DFT results

According to DFT-r2SCAN, the (110) surface of Rh3Sn (Pm-3m) has a surface energy of 1.8 J m-2.
At the DFT-r2SCAN level, a (112) slab of Al3 H1 O5 (C2, monoclinic) (remark: may be polar) shows a surface energy of 1.8 J m-2.
At the DFT-r2SCAN level, a (123̄2) slab of Sr₄Zn₃Al₃Si₁₇ (strontium zinc aluminum silicide) (R3c, rhombohedral) shows a surface energy of 0.9 J m-2.
According to DFT-r2SCAN, a (0001) slab of Gd₃InO₆ (gadolinium indium oxide) (R3̄, rhombohedral) has a surface energy of 1.3 J m-2.
According to r²SCAN+rVV10, a (110) slab of In₂GaAlTe₄ (indium gallium aluminum telluride) (I4̄2m, tetragonal) has a surface energy of 0.3 J m-2.
According to DFT-r2SCAN, a (101̄3) slab of Ba1 H12 Ir2 Nd2 Te1 (P3̄m1, trigonal) (remark: perhaps lowered by a distortion) has a surface energy of 0.6 J m-2.
At the DFT-r2SCAN level, the (3-1-21) surface of Li2MoO4 (R-3) shows a surface energy of 0.5 J m-2.
According to DFT-r2SCAN, a (100) slab of MgAl₂O₄ spinel (Fd3̄m, cubic) has a surface energy of 1.4 J m-2. As measured, MgAl2O4 (spinel, Fd-3m) has a mean surface energy of 1.8 J/m² (surface enthalpy, average over faces, derived indirectly, oxide melt solution calorimetry).